We ran r2SCAN on tetragonal Li2MnSiS4 (I-4) and found that its crystal density is 2.33 g/cm³, its energy relative to the most stable decomposition products is 6 meV per atom and its atomisation energy per atom is 4.06 eV atom⁻¹.
When GdNi3 (R-3m) is calculated with r2SCAN, the crystal density is 9.70 g/cm³, the energy relative to the most stable decomposition products is -4 meV per atom, the atomisation energy per atom is 4.82 eV atom⁻¹ and the electronic density of states at the Fermi level N(EF) is 0.73 per eV per atom.